1. ordered ReTe0.5SeS0.5 (P-1): r2SCAN+rVV10 energy above hull 25 meV/atom, cohesive energy 4.93 eV/atom, density 8.83 g/cm³, formation energy with spin-orbit coupling -0.398 eV/atom
2. Gd2Ti2O5S2 (I4/mmm): r2SCAN energy above hull 0.0 meV/atom, cohesive energy 6.58 eV/atom, density 5.54 g/cm³